FrBrCl2 [R-3m] was studied in r2SCAN+rVV10 shifted to the HSE06 gap, where its refractive index at 589 nm (across c) equals 1.67 and its refractive index at 589 nm (along c) equals 2.57.
Within r2SCAN shifted to the HSE06 gap, Na2MnNpSe4 [P2/m] is found to have a refractive index at 589 nm (at 42° from c) of 2.47, a refractive index at 589 nm (at 23° from a) of 2.78 and a refractive index at 589 nm (along b) of 2.75.
C16H16CdN6O8 [P-1] was studied in r2SCAN+rVV10 shifted to the HSE06 gap, where its refractive index at 589 nm (at 8° from a) equals 1.64, its refractive index at 589 nm (at 23° from c) equals 1.86 and its refractive index at 589 nm (at 37° from b) equals 1.90.
Ca5Sb2Te2 [Cmce] was studied in r2SCAN+rVV10 shifted to the HSE06 gap, where its refractive index at 589 nm (along a) equals 3.20, its refractive index at 589 nm (along b) equals 3.68 and its refractive index at 589 nm (along c) equals 3.60.
Na3LiPb2O6 [C2/m] was studied in r2SCAN shifted to the HSE06 gap, where its refractive index at 589 nm (perpendicular to the ab plane) equals 2.01, its refractive index at 589 nm (along b) equals 2.10 and its refractive index at 589 nm (along a) equals 2.11.
KRh(SO4)2 [C2/m] was studied in r2SCAN shifted to the HSE06 gap, where its refractive index at 589 nm (at 42° from a) equals 1.76, its refractive index at 589 nm (at 36° from c) equals 1.80 and its refractive index at 589 nm (along b) equals 1.81.
Within r2SCAN shifted to the HSE06 gap, Ag3SbI2F6 [C2/m] is found to have a refractive index at 589 nm (at 33° from a) of 1.86, a refractive index at 589 nm (along b) of 1.92 and a refractive index at 589 nm (at 36° from c) of 1.99.
Within r2SCAN shifted to the HSE06 gap, NiAs-type NiSe is found to have a refractive index at 589 nm (across c) of 5.74 and a refractive index at 589 nm (along c) of 5.61.